Computed values

Crystal & Case & Functional & Remark & Result \\
\hline
anatase cell of 16 TiO2 units in which tantalum replaces 1 of the titanium atoms and nitrogen replaces 1 of the oxygen atoms & most stable of the arrangements considered, mechanically free, symmetry Pm & r2SCAN+rVV10 & not checked against measurements & ECN of Ta 5.9; maximum displacement of tantalum atoms from their ideal sites 0.04 Å; maximum displacement of oxygen atoms from their ideal sites 0.06 Å; maximum displacement of nitrogen atoms from their ideal sites 0.03 Å \\
tetragonal ZrO2:Ca,Ta (P42/nmc, 3.12% Ca and 6.25% Ta relative to all cations) & cell and ions relaxed to zero stress, single Zr29Ta2CaO64 SQS cell & r2SCAN+rVV10 & - & effective coordination number (ECN) of Ta 4.7; mean interatomic distance from Ta to its bonded neighbors 1.951 Å; effective coordination number (ECN) of Zr 6.7; mean interatomic distance from Zr to its bonded neighbors 2.156 Å; effective coordination number (ECN) of Ca 7.7; mean interatomic distance from Ca to its bonded neighbors 2.340 Å \\